Simulation summary

HSE gives Cd4Se3S (space group P-43m) a theoretical VBM–CBM gap of 1.60 eV.
MPB, on r2SCAN with the gap of HSE06 gives LaYGa2O6 (space group Pmc21) a shortest anomalous-dispersion wavelength λ_min of a waveguide of 531 nm.